## A-type La$_{2}$O$_{3}$, Al dopant on a La site complexed with an O-site vacancy, charge +1, spin 1/2, on the O site with 6 La at a mean 2.73 Å, about Cs symmetry, nucleus: La with 7 O at 2.38 to 2.70 Å, 6.15 Å from the atom with the most spin
HSE06 results
remark: the isotropic part lacks core polarization
¹³⁹La isotropic hyperfine coupling constant: 14.6 MHz
¹³⁹La dipolar hyperfine term A$_{dip}$ (A∥ = A$_{iso}$ + 2A_dip): 0.26 MHz